{"compound": "L12 Fe3Ge", "method": "HSE06", "remark": "without LO-TO splitting", "top zone-centre optical mode [cm⁻¹]": 296}
{"compound": "ZnPt2ScLa", "space_group": "I-4m2", "system": "-1.5% equibiaxial strain in (001)", "method": "HSE06", "cell volume per atom [Å³ per atom]": 21}
{"compound": "ordered Ta0.5Nb0.5SiC2", "space_group": "P3m1", "system": "-4.5% equibiaxial strain in (10-10)", "method": "PBEsol", "energy relative to the unstrained structure [meV per atom]": 69.93, "mean in-plane stress (negative in compression) [GPa]": -21.43}
{"compound": "GaIn2Co6Sc3", "space_group": "C2/m", "method": "PBEsol", "bulk modulus B_0 [GPa]": 151}
{"compound": "Mo4NbTi", "space_group": "P-3m1", "method": "HSE06", "remark": "without LO-TO splitting", "top zone-centre optical mode [cm⁻¹]": 314}
{"compound": "Zn5Be2S5Te2", "space_group": "R3m", "method": "r2SCANh+SOC", "computed band gap [eV]": 1.1}
{"compound": "Al4Pt", "space_group": "R-3m", "method": "r2SCAN", "cell volume per atom [Å³ per atom]": 16}
{"compound": "Pt2IrNb3", "space_group": "P4/mmm", "method": "HSE06", "average DOS within approximately ±0.2 eV of the Fermi level [states/eV per atom]": 0.513}
{"compound": "Ca3Sr2La", "space_group": "P4/mmm", "method": "PBEsol", "remark": "doubtful", "300 K lattice-scattering resistivity in the basal plane [μΩ·cm]": 136.2, "phonon-limited resistivity along the c axis at 300 K [μΩ·cm]": 232.1, "total EPC strength λ": 0.483, "electron mean free path at 300 K [nm]": 3.034}
{"compound": "Ge3C", "space_group": "C2/m", "method": "LDA", "remark": "without LO-TO splitting", "top zone-centre optical mode [cm⁻¹]": 666}
{"compound": "Hg4PbS5", "space_group": "Imm2", "method": "PBEsol", "remark": "doubtful", "⟨ε_∞⟩": 9.652, "static refractive index n(0) averaged over directions": 3.107}
{"compound": "La2Ge2Se", "space_group": "R-3m", "system": "at 6 gigapascals", "method": "mBEEF", "cell volume per atom [Å³ per atom]": 24}
{"compound": "ordered In0.5Al0.5BN2", "space_group": "Pm", "system": "-2.25% uniaxial deformation along [001], cell otherwise fixed", "method": "HSE06", "computed band gap [eV]": 3.7}
{"compound": "Cu4CdSrO6", "space_group": "Pmm2", "system": "+2.4% equibiaxial strain in (001)", "method": "PBEsol", "cell volume per atom [Å³ per atom]": 13}
{"compound": "ordered GaSe0.75S1.25", "space_group": "P1", "system": "+2.4% equibiaxial strain in (001)", "method": "r2SCAN", "maximum distance from Ga to its first-shell neighbors [Å]": 2.485, "lattice strain perpendicular to the (001) planes [%]": -2.593}
{"compound": "Rh2LaSi2N", "space_group": "I4/mmm", "method": "r2SCAN+SOC", "cell volume per atom [Å³ per atom]": 16}
{"compound": "ordered Cs0.6Li0.4Br", "space_group": "Imm2", "method": "AM05", "cell volume per atom [Å³ per atom]": 35}
{"compound": "ordered Ga0.75Al0.25P0.75As0.25", "space_group": "Cm", "method": "r2SCAN", "formation energy per atom [eV atom⁻¹]": -0.6}
{"compound": "IrVO4", "space_group": "Cmmm", "method": "TPSS", "remark": "doubtful: it includes the strain energy of another functional's geometry", "formation energy per atom [eV atom⁻¹]": -1.5}
{"compound": "K4H2ClBr", "space_group": "P2/m", "system": "at 4 GPa", "method": "SevenNet-0 (machine-learned potential)", "cell volume per atom [Å³ per atom]": 24}
{"compound": "Zn3AgKS2O2", "space_group": "Cm", "method": "PBEsol", "remark": "doubtful", "ε_s": 19}
{"compound": "Sr5SSe4", "space_group": "I4/mmm", "system": "at 1 GPa", "method": "HSE06", "computed minimum direct band gap [eV]": 3.128}
{"compound": "In4Se3S", "space_group": "R3m", "system": "+2% biaxial strain in the (0001) plane", "method": "rVV10", "energy relative to the unstrained structure [meV per atom]": 5.065, "mean in-plane stress (negative in compression) [GPa]": 1.327}
{"compound": "InAg2Mg", "space_group": "Fm-3m", "method": "PBEsol", "computed band gap [eV]": 0.0}
{"compound": "aluminum vanadate (AlVO4)", "space_group": "F-43m", "method": "r2SCAN", "m_e* [m_e]": 3.45}
{"compound": "molybdenum mononitride (MoN)", "space_group": "I4/mmm", "system": "in the CrN lattice", "method": "r2SCAN", "average DOS within approximately ±0.4 eV of the Fermi level [states/eV per atom]": 0.666, "ω_max(Γ) of the simulation cell [cm⁻¹]": 551.3}
{"compound": "Ag3HF2", "space_group": "P-3m1", "method": "PET-MAD-S 1.6 (machine-learned potential)", "remark": "without LO-TO splitting", "top zone-centre optical mode [cm⁻¹]": 464}
{"compound": "ordered In0.5Al0.5S", "space_group": "C2/c", "method": "PET-MAD-S 1.6 (machine-learned potential)", "cell volume per atom [Å³ per atom]": 25}
{"compound": "silver tetracyanoborate (AgBC4N4)", "space_group": "P-43m", "system": "-2% strain applied along the [001] axis", "method": "HSE06+BSE", "lowest direct exciton binding energy [eV]": 1.839, "lowest dipole-allowed exciton energy [eV]": 4.310, "n at 589 nm including e–h interaction": 1.681}
{"compound": "Ag3In3TeSe5", "space_group": "Cm", "method": "LDA", "computed band gap [eV]": 0.0}
{"compound": "ordered In0.8Ga0.2As0.8Sb0.2", "space_group": "I-4m2", "system": "+1.5% equibiaxial strain in (001)", "method": "r2SCAN+D3(BJ)-ATM", "cell volume per atom [Å³ per atom]": 29}
{"compound": "GaCu4Zr", "space_group": "F-43m", "method": "r2SCAN+rVV10", "cell volume per atom [Å³ per atom]": 14}